Simulation summary

Calculations on Ta$_{3}$NbSe$_{10}$ in Pm with MACE-MPA-0 (machine-learned potential) yield a frequency of the lowest Γ-point optical mode (negative values denote imaginary frequencies) of -28.92 cm^-1.

With PET-MAD-S 1.6 (machine-learned potential), we obtain for W3MoO12 in Pmm2 a frequency of the lowest Γ-point optical mode (negative values denote imaginary frequencies) of -155.6 cm^-1.

With LDA, we obtain for InTe in P63/mmc (+1.5% uniaxial strain along [11-20]) a frequency of the lowest Γ-point optical mode (negative values denote imaginary frequencies) of 18.42 cm^-1.

With PBEsol, we obtain for GaAl$_{2}$PAs$_{2}$ in P3m1 a frequency of the lowest Γ-point optical mode (negative values denote imaginary frequencies) of 61.07 cm^-1, a ⟨ε$_{∞}$⟩ of 10.25 and a long-wavelength index of refraction (isotropic average) of 3.202.

With PBE, we obtain for RuAl2 in I4/mmm (+0.5% biaxial strain in the (001) plane) a frequency of the lowest Γ-point optical mode (negative values denote imaginary frequencies) of 243.2 cm^-1.

Calculations on trigonal tellurium in P3$_{2}$21 (pressure: 1.5 GPa) with PBE+D3 yield a frequency of the lowest Γ-point optical mode (negative values denote imaginary frequencies) of 82.26 cm^-1.

With rigid-ion Morse (force field), we obtain for titanium orthosilicate in Cmmm a frequency of the lowest Γ-point optical mode (negative values denote imaginary frequencies) of 38.79 cm^-1.

Calculations on In$_{3}$GaSb$_{2}$Bi$_{2}$ in Cm with PET-OMat-S (machine-learned potential) yield a frequency of the lowest Γ-point optical mode (negative values denote imaginary frequencies) of 16.47 cm^-1.

With SevenNet-0 (machine-learned potential), we obtain for InGa$_{3}$As$_{2}$Sb$_{2}$ in Cmm2 a frequency of the lowest Γ-point optical mode (negative values denote imaginary frequencies) of 57.12 cm^-1.

When unstrained BN (zincblende, F-43m) is measured, the electronic permittivity is 4.5. Calculations on boron nitride in F$\bar{4}$3m (biaxially strained by -2.4% in the (001) plane) with PBE yield a frequency of the lowest Γ-point optical mode (negative values denote imaginary frequencies) of 1062 cm^-1 and a ⟨ε$_{∞}$⟩ of 4.575.

Calculations on LaRu2Ge2 in I4/mmm (+2% biaxial strain in the (110) plane) with MACE-MPA-0 (machine-learned potential) yield a frequency of the lowest Γ-point optical mode (negative values denote imaginary frequencies) of 68.31 cm^-1.

With PBE, we obtain for GeSi$_{3}$ in P$\bar{4}$m2 ((001) plane strained biaxially by -4.5%, remaining dimensions unchanged) a frequency of the lowest Γ-point optical mode (negative values denote imaginary frequencies) of 100.7 cm^-1.

Calculations on SrMg$_{2}$In in P4/mmm with PET-MAD-S 1.6 (machine-learned potential) (remark: doubtful: it relaxed to a cell whose proportions differ from the given one's by over 8%) yield a frequency of the lowest Γ-point optical mode (negative values denote imaginary frequencies) of 89.21 cm^-1.

Calculations on MgZnSe$_{2}$ in R$\bar{3}$m with PBE yield a frequency of the lowest Γ-point optical mode (negative values denote imaginary frequencies) of 39.06 cm^-1.

Calculations on FeMnCuNi in Pmmm with MACE-MPA-0 (machine-learned potential) (remark: not the ground state) yield a frequency of the lowest Γ-point optical mode (negative values denote imaginary frequencies) of 176.6 cm^-1.

Calculations on Al$_{2}$PAs in R3m with PBEsol yield a frequency of the lowest Γ-point optical mode (negative values denote imaginary frequencies) of 85.29 cm^-1.

Calculations on tungsten diboride in P6/mmm (in the unit cell of MgB$_{2}$) with BLYP yield a frequency of the lowest Γ-point optical mode (negative values denote imaginary frequencies) of -33.93 cm^-1.

Calculations on LiAsBr$_{4}$ in R$\bar{3}$m with vdW-DF-C09 yield a frequency of the lowest Γ-point optical mode (negative values denote imaginary frequencies) of -54.12 cm^-1.

With r²SCAN, we obtain for InAlNSb in P$\bar{4}$m2 a frequency of the lowest Γ-point optical mode (negative values denote imaginary frequencies) of 35.39 cm^-1.

With PBEsol, we obtain for LiAg$_{3}$ in Pm$\bar{3}$m a frequency of the lowest Γ-point optical mode (negative values denote imaginary frequencies) of 112.8 cm^-1.

Calculations on chalcopyrite zinc tin antimonide (pressure: 2 GPa) with MACE-MPA-0 (machine-learned potential) yield a frequency of the lowest Γ-point optical mode (negative values denote imaginary frequencies) of 38.32 cm^-1.

Calculations on a sheet of WSSe (+1.6% biaxial strain in its plane) with PBE yield a frequency of the lowest Γ-point optical mode (negative values denote imaginary frequencies) of 194.6 cm^-1.

Calculations on InSb in P4/mmm (on the lattice of BiSb) with PBEsol yield a frequency of the lowest Γ-point optical mode (negative values denote imaginary frequencies) of 15.11 cm^-1.

With r²SCAN, we obtain for K$_{3}$NbO$_{8}$ in I$\bar{4}$2m a frequency of the lowest Γ-point optical mode (negative values denote imaginary frequencies) of 43.89 cm^-1, a ⟨ε$_{∞}$⟩ of 2.664, a long-wavelength index of refraction (isotropic average) of 1.632 and a birefringence (n$_{e}$ − n$_{o}$) of 0.005.

With LDA, we obtain for rock-salt yttrium monoselenide in Fm$\bar{3}$m (biaxially strained by -2.4% in the (001) plane) a frequency of the lowest Γ-point optical mode (negative values denote imaginary frequencies) of 211.6 cm^-1.

Calculations on Nowotny–Juza lithium zinc nitride with CHGNet 0.3.0 (machine-learned potential) yield a frequency of the lowest Γ-point optical mode (negative values denote imaginary frequencies) of 253.2 cm^-1.

With LDA, we obtain for lithium metathioborate in P3m1 (-2% [0001] uniaxial strain) a frequency of the lowest Γ-point optical mode (negative values denote imaginary frequencies) of 121.1 cm^-1, a ⟨ε$_{∞}$⟩ of 6.377 and a long-wavelength index of refraction (isotropic average) of 2.525.

Calculations on ZB indium monophosphide (biaxially strained by -1.5% in the (001) plane) with CHGNet 0.3.0 (machine-learned potential) yield a frequency of the lowest Γ-point optical mode (negative values denote imaginary frequencies) of 176.3 cm^-1.

With PBE, we obtain for Ta2O5 in Cmmm a frequency of the lowest Γ-point optical mode (negative values denote imaginary frequencies) of -36.73 cm^-1.

Calculations on MoP in P-6m2 (-1.6% biaxial strain in the (0001) plane) with LDA yield a frequency of the lowest Γ-point optical mode (negative values denote imaginary frequencies) of 427.7 cm^-1.

Calculations on Hg$_{2}$SSe in Cm with PET-OMAD-S (machine-learned potential) yield a frequency of the lowest Γ-point optical mode (negative values denote imaginary frequencies) of 15.28 cm^-1.

Calculations on In$_{3}$Ga$_{2}$P$_{4}$As in R3m with GFN1-xTB (tight binding) yield a frequency of the lowest Γ-point optical mode (negative values denote imaginary frequencies) of 35.79 cm^-1.